Calculated properties

Y6NiGe2 (space group P-62m) was studied in DFT-r2SCAN, where its states at the Fermi level equals 0.77 per eV per atom.
Eu-151 Moessbauer spectrometry of Eu(ClO4)3 (europium triperchlorate) (space group P63/m) was studied in DFT-r2SCAN, where its isomer shift against EuF3 (Eu) equals -1.6 mm/s.